Calculations on orthorhombic Ga₅AlP₄Sb₂ in Pmm2 with hybrid DFT (HSE06) yield a computed widest gap near the Fermi level of 1.051 eV and a computed gap between filled and empty levels of 1.051 eV. Calculations on rhombohedral KICl₂ (potassium iododichloride) in R-3m with DFT (r2SCAN) yield a lattice constant a of 4.983 Å and a lattice constant c of 23.33 Å.